DFT results

r2SCANh gives lithium aluminium hydride (LiAlH₄) (No. 65) a mean reaction energy for full H₂ release of 0.50 eV per molecule and a relative mass loss Δm/m0 on full H₂ removal of 10.62 %.
r2SCANh gives Mg3W2H18 (R-3c) a mean reaction energy for full H₂ release of 0.38 eV per molecule and a relative mass loss Δm/m0 on full H₂ removal of 3.96 %.